Calculated properties

Crystal, Space group, System, Functional, avg. NN distance rNN [Å], Shortest S nearest-neighbour distance [Å], Longest S bond length in the first coordination shell [Å]
rhombohedral AlAgSSe, R3m, "+3% biaxial strain in (0001), no Poisson relaxation", DFT (PBE), 2.368, 2.182, 2.182